Simulation summary

* tetragonal AlKSe₂ in I4/mcm, #140: DFT (PBE) shear modulus G 14 GPa, Young's modulus 35 GPa
* orthorhombic Co₂CaO₄ in Pmmn, #59: r2SCAN+U shear modulus G 79 GPa, Young's modulus 204 GPa
* tetragonal GaEu₂O₄ in I4/mmm, #139: DFT (r2SCAN) shear modulus G 85 GPa, Young's modulus 218 GPa
* tetragonal AlGa₃Zr in P4/mmm, #123: DFT (PBE) shear modulus G 44 GPa, Young's modulus 113 GPa
* AgTaS3 in Cmcm: DFT (r2SCAN) shear modulus G 39 GPa, Young's modulus 102 GPa
* orthorhombic Mn₃Cs₂Te₄ in Ibam, #72: r2SCAN+rVV10 shear modulus G 13 GPa, Young's modulus 33 GPa
* monoclinic AlB₃O₆ in P2₁/c, #14: r2SCAN+rVV10 shear modulus G 52 GPa, Young's modulus 128 GPa
* tetragonal CuPtPdMg in P4/nmm, #129: DFT (r2SCAN) shear modulus G 53 GPa, Young's modulus 142 GPa
* Cs2CuCo(CN)6 in Fm-3m, no spin: r2SCAN+rVV10 shear modulus G 4 GPa, Young's modulus 12 GPa
* Tl2PaUO6 in Fm-3m: r2SCAN+U shear modulus G 63 GPa, Young's modulus 165 GPa
* rhombohedral Bi₂Au₃KCs₂ in R3m, #160: r2SCAN+rVV10 shear modulus G 8.4 GPa, Young's modulus 21.9 GPa
* C1b AuMnSb: DFT (r2SCAN) shear modulus G 23 GPa, Young's modulus 63 GPa
* tetragonal Zr₂LiSi₂ in P4/mbm, #127: DFT (PBE) shear modulus G 78 GPa, Young's modulus 189 GPa
* orthorhombic HoOCl in Pmmn, #59: r2SCAN+rVV10 shear modulus G 20 GPa, Young's modulus 51 GPa
* tetragonal RuCo₃Sc₂Si₄ in P-4m2, #115: DFT (r2SCAN) shear modulus G 91.5 GPa, Young's modulus 233 GPa
* half-Heusler LiZnAs in F-43m: r2SCAN+rVV10 shear modulus G 48 GPa, Young's modulus 115 GPa